Calculations on neutral interstitial C in 4H-carborundum (P63mc) (32-atom simulation cell) with DFT-PBE (remark: doubtful: the moment doesn't fit the electron count, so bands are partly filled on this k-mesh) yield a net spin moment of the cell of 0.873 μB and a largest spin moment on one atom of 0.132 μB.
With DFT-PBE, we obtain for the neutral N vacancy (next to 1 Ge and 2 Hf) in GeHf5N8 (I-4) (28-atom simulation cell) a net spin moment of the cell of 1 μB and a largest spin moment on one atom of 0.069 μB.